First-principles data

PBEsol gives a neutral palladium vacancy defect (site 2 of 2) in Sc<sub>5</sub>Pd<sub>4</sub>Zn (#123) (40-atom supercell, referenced to the pure elements) a formation energy E<sub>f</sub> of 2.35 eV.
r²SCAN gives CsRb4Br5 (I4/mmm) a m<sub>e</sub>* of 0.39 m₀.
LDA gives a two-dimensional (2D) nanosheet of GeTe (#166) (3-layer) (remark: doubtful) a vacuum work function of 4.35 eV. In experiments on GeTe (R3m), the work function is 4.8 eV (2e+20 carriers per cm³, p-type, from Al-Al2O3-GeTe junction, tunnelling).
MACE-MPA-0+D3(BJ) (machine-learned potential) gives Li<sub>2</sub>AgAsS<sub>4</sub> (#121) a lowest ω<sub>opt</sub>(Γ) (< 0 if imaginary) of 48.41 cm^-1.
r²SCAN gives a (11-20) film of TiAuAl (about 11 Å thick, with Ga for the outermost Al) a near-Fermi-level density of states (DOS, window half-width ≈ 0.2 eV) of 0.569 states/eV per atom, a spin polarization around the Fermi energy of -11.11 % and a highest spin magnetic moment among all atomic sites of 0.765 μB.
PBEsol predicts that the (101) facet of Sc<sub>2</sub>Cu<sub>2</sub>Sn (#127) (6.2 Å thick film) has a vacuum work function of 3.53 eV.
r²SCAN gives the (11-20) facet of B<sub>3</sub>P<sub>2</sub>As (#156) (9.8 Å thick film) an average nearest-neighbor distance of 1.946 Å, a film thickness measured between the outermost atomic centers of 8.784 Å and a shortest interatomic distance of 1.892 Å.
vdW-DF-cx predicts that HfSSe (C2/m) has a calculated E<sub>g</sub>^dir of 0.735 eV.
r²SCAN predicts that the (001) surface of AuAlS2 (C2/c) (14.6 Å film) has an electron affinity (EA) of 3.97 eV.
r2SCAN+SOC predicts that a (0001) thin film of Pt<sub>2</sub>Au (~14 Å slab cut parallel to the {111} planes of the cubic parent structure) has a near-Fermi-level density of states (DOS, window half-width ≈ 0.2 eV) of 0.935 states/eV per atom.
r2SCAN+rVV10 gives RbMnO<sub>4</sub> (#62) a formation energy per atom of -1.62 eV/atom.
WC predicts that the (001) surface of BaNCOI (Pnma) (17.7 Å film) has an electron affinity (EA) of 1.72 eV.
vdW-DF2 predicts that the (010) facet of Ca<sub>4</sub>PdIn (#15) (13.8 Å thick film) (remark: doubtful: it includes the strain energy of another functional's geometry) has a surface formation energy of 0.57 J/m^2.
PBEsol gives the (010) facet of K<sub>2</sub>BaCd<sub>2</sub>Te<sub>4</sub> (#12) (4.6 Å thick film) a surface formation energy of 0.28 J/m^2.
LDA predicts that Cd<sub>2</sub>CuP<sub>2</sub>O<sub>8</sub> (#2) has a highest spin magnetic moment among all atomic sites of 0.000 μB.
r2SCAN+D3(BJ) gives Ag<sub>6</sub>Cu<sub>3</sub>Al<sub>5</sub>Sn (#42) a mean atomic volume of 15.9 Å³/atom.
HSE06 gives a ruthenium-for-nickel substitution in ilmenite NiTiO<sub>3</sub> (substituted fraction x = 1/8) (remark: not the ground state) a calculated gap between the highest occupied and lowest unoccupied levels of 2.304 eV, a total spin moment m<sub>s</sub> of the cell of 14 μB and a highest spin magnetic moment among all atomic sites of 1.740 μB.
r²SCAN gives a neutral magnesium-on-hafnium antisite defect in MgHfAl<sub>2</sub> (#123) (32-atom supercell, referenced to the pure elements) a formation energy E<sub>f</sub> of 1.45 eV.
MACE-MPA-0 (machine-learned potential) gives an antimony-for-magnesium substitution in spinel Mg<sub>2</sub>SiO<sub>4</sub> (substituted fraction x = 1/16) a substitution energy E<sub>sub</sub> of 6.10 eV.
PBEsol predicts that MgIrP (P21/c) has a mean atomic volume of 15.3 Å³/atom.
PET-MAD-S 1.6+D3(BJ) (machine-learned potential) gives a neutral Nb vacancy (site 6 of 6) in Nb4AsP3 (Pmm2) (32-atom cell, from the pure elements) a formation energy E<sub>f</sub> of 3.82 eV.
HSE06+D3(BJ) gives a two-dimensional (2D) nanosheet of BiIn<sub>3</sub>Te<sub>6</sub> (#11) (2-layer) a calculated electronic band gap of 0.36 eV.
HSE06 predicts that the (100) facet of CaFePN (#129) (3.6 Å thick film) has a near-Fermi-level density of states (DOS, window half-width ≈ 0.2 eV) of 0.152 states/eV per atom, a spin polarization around the Fermi energy of 99.67 % and a highest spin magnetic moment among all atomic sites of 2.527 μB.
HSE06 gives Ni<sub>6</sub>Au<sub>2</sub>Cu<sub>2</sub>In<sub>5</sub> (#156) a near-Fermi-level density of states (DOS, window half-width ≈ 0.4 eV) of 0.367 states/eV per atom.